cubic perovskite BaZrO3 was studied in PBEsol+SOC, where its conduction-band effective mass equals 0.50 mₑ.
MgZnGe2O6 (space group R3) (on the lattice of MgZnSn2O6) was studied in DFT-PBEsol, where its conduction-band effective mass equals 0.22 mₑ.
Within PET-OMat-S (machine-learned potential), 4H diamond (C) (remark: without LO-TO splitting) is found to have a maximum zone-center phonon frequency (no LO-TO splitting) of 1300 cm⁻¹. In experiments on C (diamond, Fd-3m), the highest zone-centre phonon is 1332 cm⁻¹ (single crystal, Raman).
NaMn7O7F (space group P3m1) (-1.6% uniaxial strain along [0001]) was studied in DFT-PBE (remark: not the ground state), where its maximum atom-resolved spin moment equals 4.011 μ_B, its total energy per atom referenced to zero strain equals 0.595 meV atom⁻¹ and its uniaxial stress (tension positive) equals -0.748 GPa.